Simulation summary

MgLa$_2$GeO$_6$ [P4/mmm] by B3LYP => calculated minimum direct band gap 4.991 eV
cubic rubidium sulfide, -3% biaxial strain in the (001) plane, other dimensions held by GW (G0W0 from LDA) => calculated minimum direct band gap 4.068 eV
GeSiO$_4$ [P2$_1$] by GW (G0W0 from PBE) => calculated minimum direct band gap 7.722 eV
CdHgSTe [P2] by DFT (PBE) => calculated minimum direct band gap 0.427 eV